{"formula": "uncovered (111) face of copper", "case": "C atom (in C6H5CoO; bonded to O and Co, and to Cu of the surface) of the adsorbed product of the step CoCp(CO)2 → Co(C5H5)(CO)* + CO*, at a coverage of 1.14/nm²", "xc": "r²SCAN+rVV10", "remark": "not fully relaxed in its magnetic state; the product may have lower forms", "internuclear distance of the carbon-oxygen bond [Å]": 1.17, "internuclear distance of the carbon-cobalt bond [Å]": 1.73, "adsorbate–substrate bond distance d(C–Cu) [Å]": 2.09, "z coordinate relative to the highest non-hydrogen atom of the slab without adsorbate [Å]": 2.1}
{"formula": "uncovered (110) face of tungsten", "case": "C atom (in CO; bonded to O, and to 3 W of the surface) of reacted COS (split into CO (on W) and S (on W)), at a coverage of 0.88/nm²", "xc": "r²SCAN+rVV10", "remark": "other products may be lower", "internuclear distance of the carbon-oxygen bond [Å]": 1.28, "shortest C(adsorbate)–W(surface) bond length [Å]": 1.96, "d_max(C–W_surf) [Å]": 2.34, "z coordinate relative to the highest non-hydrogen atom of the slab without adsorbate [Å]": 1.4}